Computed values

Al₂AsP (P-4m2, No. 115) / DFT (PBEsol) / highest zone-centre vibration of the computed cell 412.8 cm⁻¹ / energy of mixing from AlAs and AlP in the F-43m structure 6.867 meV/atom
In4AsPSb2 (Pm) / DFT (PBEsol) / highest zone-centre vibration of the computed cell 294.7 cm⁻¹
GaAlAsP (Cm) / DFT (PBEsol) / highest zone-centre vibration of the computed cell 428.5 cm⁻¹ / energy of mixing from GaAlAs2 and GaAlP2 in the Cm structure 1.918 meV/atom
Pb₄Te₃S (Pm-3m, No. 221) / SevenNet-l3i5 (machine-learned potential) / highest zone-centre vibration of the computed cell 77.49 cm⁻¹